Computed values

* bare amorphous HfO2, C atom (in CH3O; bonded to 3 H and O) of reacted MeOH (split into CH3O (on Hf) and H (on O)), coverage 0.84 per nm²: HSE06 ΔSCF on r2SCAN+rVV10 geometries (remark: its lab check passed, but had no case like this; one small patch, and a learned potential made the glass; other products may be lower) BE(C 1s) relative to E_vac of the surface prior to adsorption (single-line experimental calibration) 291.07 eV